Simulation summary

| crystal | case | method | remark | anharmonic wavenumber ν̃_anh (Morse approximation) [1/cm] |
|---|---|---|---|---|
| amorphous Si₃N₄ with 4.3 NH₂/nm² and 4.3 NH/nm² | band of the antisymmetric N-H stretch of hydrogen-bonded NH2 bonded to Si (one mode per cell) at the reacting site before the step N-H* + HfCl4 → N-HfCl3* + HCl, lateral cell size 1.2 nm² | r2SCAN+rVV10 | such values missed their lab check in r2SCAN+rVV10; one small patch, and a learned potential made the glass; rough for a hydrogen-bonded group | 3483 |
| (001) facet of monoclinic ZrO₂ hydroxylated to 7.5 bridging OH sites per nm² | band of the O-H stretch of hydrogen-bonded OH bonded to two Zr (the higher in wavenumber of 2 such; 2 modes per cell) at the reacting site after the step O-H* + SiMe3(NMe2) → O-SiMe3* + HNMe2, lateral cell size 1.1 nm² | r2SCAN+rVV10 | such values missed their lab check in r2SCAN+rVV10; the product may have lower forms; rough for a hydrogen-bonded group | 3198 |
| SiO₂(101) (α-cristobalite, 4.9 single silanols/nm²) | band of the O-H stretch of weakly hydrogen-bonded OH bonded to Si (the higher in wavenumber of 2 such; 2 modes per cell) at the reacting site before the step O-H* + SiH2I2 → O-SiH2I* + HI, lateral cell size 1.6 nm² | r2SCAN+rVV10 | such values missed their lab check in r2SCAN+rVV10; rough for a hydrogen-bonded group | 3582 |
| hydroxylated α-Al₂O₃(11̄02) slab bearing 4.1 terminal and 4.1 bridged OH per square nanometer of surface | band of the O-H stretch of hydrogen-bonded OH bonded to three Al (the 2nd highest in wavenumber of 3 such; one mode per cell) at the reacting site after the step O-H* + SiMe3(NMe2) → O-SiMe3* + HNMe2, lateral cell size 1.2 nm² | r2SCAN+rVV10 | such values missed their lab check in r2SCAN+rVV10; the product may have lower forms; rough for a hydrogen-bonded group | 2608 |
| AlN(10-10), with one NH2 on each top Al and one H on each top N | band of the antisymmetric N-H stretch of weakly hydrogen-bonded NH2 bonded to Al (2 modes per cell) at the reacting site before the step N-H* + N-Hf(NH2)3* → (N)2Hf(NH2)2* + NH3 (earlier: HfCl4 binds at N-H and loses Cl as HCl, then NH3 replaces the grafted group's Cl with NH2, releasing HCl (three times)), 0.9 nm² cell | r2SCAN+rVV10 | rough for a hydrogen-bonded group | 3406 |
| Si(111), with one OH on each top Si atom | band of the O-H stretch of weakly hydrogen-bonded OH bonded to Si (mixed with the O-H stretch of OH bonded to Si; one mode per cell) at the reacting site after the step O-H* + SiMe3(NMe2) → O-SiMe3* + HNMe2, 1.2 nm² cell | r2SCAN+rVV10 | an idealized termination; the product may have lower forms; rough for a hydrogen-bonded group | 3570 |